Computed values

Si dangling bond (backed by three Si) with added H near the interface of HfO2/SiO2 on Si(001), distance from interface 1 0.6 Å, within Si, upper (001) face adjoining SiO2 by HSE (remark: one site in one model; shallow levels aren't counted; a lower structure may be missing) => defect charge stable across the Si bandgap 0.00 e